compound	symmetry	system	method	result
Ti2VMoN2	Imm2	-1% uniaxial strain along [010]	DFT-r2SCAN	lattice constant a 4.039 angstrom; unit-cell parameter b 4.211 angstrom; lattice constant c 8.384 angstrom; ρ 6.304 g/cm³; average nearest-neighbor distance ⟨dNN⟩ 2.010 angstrom; shortest center-to-vertex distance in the Ti coordination polyhedron 2.019 angstrom
Ir2 Ni1 Pt1 Si4	#6	+1.2% uniaxial strain along [100]	DFT-PBE	lattice constant a 5.484 angstrom; unit-cell parameter b 3.471 angstrom; lattice constant c 6.008 angstrom; ρ 10.90 g/cm³; average nearest-neighbor distance ⟨dNN⟩ 2.395 angstrom; shortest center-to-vertex distance in the Si coordination polyhedron 2.371 angstrom
Co8 Mo1 Nb1 Ta2	#156	-	PW91	net magnetic moment μ 0.4 Bohr magnetons per atom
Ir1 Mo1 Pt1 W1	#25	-	SevenNet-0 (machine-learned potential)	VRH shear modulus G 70.55 GPa; aggregate Young's modulus Y (VRH) 196.5 GPa; polycrystalline Poisson's ratio ν (Hill average) 0.393; polycrystalline longitudinal sound velocity 4.715 km/s; transverse sound velocity vt of the polycrystalline aggregate 1.980 km/s; Debye temperature (elastic) 268.0 K